Simulation summary

O vacancy near the interface of HfO2 on SiO2 on Si(001), in amorphous HfO2, 4.5 Å from the first SiO2/HfO2 interface (interface 2), site coordinated by 3 Hf; HSE (remark: one site in one model; shallow levels aren't counted; a lower structure may be missing); thermodynamically stable charge state across the entire band gap of Si: 2 e
Si dangling bond (backed by three O) with added H near the interface of SiO2 on Si(001), 3.1 Å deep in a-SiO2, measured from interface 1; HISS (remark: one site in one model; shallow levels aren't counted; a lower structure may be missing); thermodynamically stable charge state across the entire band gap of Si: 0.00 e
interstitial oxygen near the interface between HfO2 and Si(001), 3.5 Å into the Si from interface 1, the upper (001) face of Si against HfO2, bonded to 2 Si at charge 0; HISS (remark: one site in one model; shallow levels aren't counted); thermodynamically stable charge state across the entire band gap of Si: 0.00 e
an N dangling bond (backed by two Si) with added H near the interface of Si3N4 on Si(001), 4.1 Å into the amorphous Si3N4 from interface 2; HSE (remark: one site in one model; shallow levels aren't counted; a lower structure may be missing); thermodynamically stable charge state across the entire band gap of Si: 0.00 e
Si(001)/Si4O5N2 system, Si dangling bond (backed by three Si, a centre of the Pb family) with added OH near the interface, z = 0.9 Å into Si, with z = 0 at interface 1; r²SCAN (remark: one site in one model; shallow levels aren't counted; a lower structure may be missing); thermodynamically stable charge state across the entire band gap of Si: 0.00 e
Si DB (back bonds: 2 Si, 1 O) + F near the Al2O3/Si(001) interface, distance from interface 2 0.6 Å, within Si, underside (001) face adjoining Al2O3; HSE (remark: one site in one model; shallow levels aren't counted; a lower structure may be missing); thermodynamically stable charge state across the entire band gap of Si: 0.00 e
an O vacancy near the interface of ZrO2/SiO2 on Si(001), 0.1 Å into the amorphous SiO2 from interface 1, the upper (001) face of Si against SiO2, at a site bonded to 2 Si; HSE (remark: one site in one model; shallow levels aren't counted); thermodynamically stable charge state across the entire band gap of Si: 0.00 e